formula  symmetry  system  method  γ$_{surf}$ [J/m²]
FeCo$_2$Pt$_3$  C2/m  (0 1 0) slab, 3.8 Å thin film  DFT-PBE  2.06